When migration of the argon interstitial in red copper oxide in Pn-3m (path: the lowest for long-range travel, charge 0) is calculated with HSE06 (remark: an unconfirmed saddle; not checked against measurements), the migration barrier is 0.34 eV.
When polar orthorhombic (Pca21) HfO2 with Ce on 12.5% of the cation sites ((001) film at -2% biaxial strain, one quasi-random Hf28Ce4O64 cell, lowest unconstrained path found for polarization reversal in 32 formula units) is calculated with HSE06 on r²SCAN+rVV10 geometries, the calculated band gap (at the transition state) is 4.0 eV.
We ran HSE06 on r²SCAN geometries on a Ga atom (bonded to 5 O; 3.88 Å from the defect) at an O vacancy holding one H (charge +1; as H on metal; the missing O was bonded to 1 In, 1 Ga and 2 Zn; nearest metals Zn at 1.9 Å, Zn at 1.9 Å, In at 2.2 Å, Ga at 2.5 Å and Ga at 3.6 Å) in amorphous In-Ga-Zn-O (In:Ga:Zn = 1:4:1) (remark: such values missed their lab check; a learned potential made the glass; the sign means little, as η is near 1) and found that its quadrupole coupling C_Q of ⁷¹Ga is 13.9 MHz.
We ran rev-vdW-DF2//r²SCAN+rVV10 on SiH(NMe2)3 adsorbed on Ge(100)-(2×1), with one OH and one H on each dimer, and every OH on the same side of the row (not dissociated, surface concentration 0.78E14 cm-2) (remark: not checked against measurements; at best metastable, as a reacted form is lower in r2SCAN+rVV10) and found that its adsorption energy (negative if bound) is -0.79 eV.
We ran r²SCAN+rVV10 on a single W adatom on Al(111) with Cu in a quarter of its top layer (remark: the adatom is metastable, as it's lower once it enters or rearranges the surface; the added element's arrangement is assumed) and found that its energy change on exchange with a surface atom is -3.277 eV.
When an O atom (bonded to 1 Al at 1.99 Å and 3 Ga at 2.02 to 2.06 Å; 2.6 Å from the defect's centre; 1.2 Å into the β-Ga2O3 from the interface) at an O vacancy (charge 0; 3.1 Å into the β-Ga2O3 from the interface) in a stack of amorphous Al$_2$O$_3$ on (-201) β-Ga$_2$O$_3$ is calculated with PBEsol ΔSCF on HSE06 geometries (remark: atoms' shifts narrowly missed their lab check; one small model of the interface; the glass has partly ordered), the core-level O 1s binding-energy shift (relative to the same atom without the defect) is 0.14 eV, the initial-state part of the O 1s shift (relative to the same atom without the defect) is 0.41 eV and the final-state (screening) part of the O 1s shift (relative to the same atom without the defect) is -0.27 eV.
We ran RPBE//rev-vdW-DF2 on the reaction AlCpCl2* → AlCpCl* + Cl* on Al-terminated NiAl(100) (remark: an adsorbate's ring lies on the surface, and has nearly left its metal) and found that its activation barrier from the adsorbed reactant is 0.34 eV.
We ran ωB97X-D3(BJ) on the gas-phase oxygen transfer MoCp(CO)(NO) + N2O → MoOCp(CO)(NO) + N2 and found that its N-O distance (reacting bond in the second reactant) is 1.18 Å, its N-O Mayer bond order (reacting bond in the second reactant) is 1.74 and its Hirshfeld charge on the N at the reaction site in the second reactant is 0.22 e.
We ran r²SCAN on lattice diffusion of Hf in Ru (remark: this method missed its lab check) and found that its energy of the substitutional Hf above the most stable state of Hf there is 0.00 eV and its energy of the pair of substitutional Hf and a vacancy on Ru sites above the most stable state of Hf there is 2.51 eV.
We ran DD-r²SCAN on the magnesium–boron complex ($\mathrm{Mg_{Si}}$–$\mathrm{B_{Si}}$) in 4H-carborundum in P6$_3$mc (Si_k–Si_k site pair, M(q = +1) = 2 μ_B, M(q = 0) = 3 μ_B) (remark: the spin is unsure) and found that its transition level above valence band (+1/0) is 0.30 eV and its transition level below conduction band (+1/0) is 3.21 eV.
We ran LDA on r²SCAN+rVV10 geometries on a free-standing (-111) film of 6 cation layers cut from monoclinic (P21/c) ZrO2 (with 2 H2O taken up on each face, doped with 1 La for Zr and 1 interstitial H per 44 Å² cell, dopants in the outermost cation layer) (remark: not checked against measurements) and found that its solution energy (taking up hexagonal La2O3 and H2O and giving off monoclinic ZrO2) is -0.973 eV per La.
When a C atom (in C2H5Al; bonded to 2 H and Al, and to 2 Ta of the surface) of reacted AlMe2Cl (split into C2H5Al (on Ta), H (on Ta) and Cl (on Ta)) on adsorbate-free Ta(110) (θ = 0.81 nm⁻²) is calculated with r²SCAN ΔSCF on r²SCAN+rVV10 geometries (remark: its lab check passed, but had no case like this; other products may be lower), the core-level C 1s binding energy (from the Fermi level, calibrated to one measured line) is 283.14 eV.
When the surface reaction SiH$_2$I$_2$* → SiHI$_2$* + H* on silicon-terminated NbSi$_2$(10-12) precovered with 7.8 CH$_3$O/nm² (surface cell area 1.53 nm²) is calculated with optB88-vdW//rev-vdW-DF2 (remark: not checked against measurements; the surface itself rearranges; it may split as it lands; includes a transfer of charge that depends on the cell, and is probably overstated), the reaction energy (each species adsorbed separately) is 0.35 eV.
We ran GGA-PBEsol on the band of the antisymmetric Hf-N stretch of NH2 bonded to Hf (mixed with the rock of NH2 bonded to Hf; the lower in wavenumber of 2 such; one mode per cell) at the reacting site after the step N-H* + N-Hf(NH2)3* → (N)2Hf(NH2)2* + NH3 (earlier: HfCl4 binds at N-H and loses Cl as HCl, then NH3 replaces the grafted group's Cl with NH2, releasing HCl (three times)) on β-Si3N4(0001) with 6.0 NH2 and 6.0 NH per nm² (1.5 nm² cell) (remark: not checked against measurements; the product may have lower forms; rough, from few k-points) and found that its infrared intensity (per cell, summed over both in-plane directions) is 84 km/mol.
When vacancy-mediated potassium diffusion in iridium(IV) oxide in P4$_2$/mnm (on the Ir sublattice, in a pair with one Ir vacancy) is calculated with optB86b-vdW on r²SCAN geometries (remark: not checked against measurements; a structure wasn't relaxed in its final electronic state; an upper bound; activation energies built on it missed their lab check), the migration barrier (in all three dimensions) is 4.53 eV and the top of the highest hop in which the guest moves (above the lowest guest-vacancy pair) is 1.77 eV.
When an added F atom (bonded to 2 Hf at 2.14 Å and 1 Ti at 2.17 Å; 2.0 Å into the amorphous HfO2 from the electrode's outer plane) at F on O's site (2.0 Å into the amorphous HfO2 from the electrode's outer plane) in a stack of amorphous HfO2 between TiN(001) electrodes is calculated with r²SCAN (remark: one small model of the interface; the stack has a lower, rebuilt form), the Bader charge of F (ground state) is -0.81 e and the gain of electrons on the atom with a core hole (in the bands within about 1 eV of the Fermi level) is 0.00.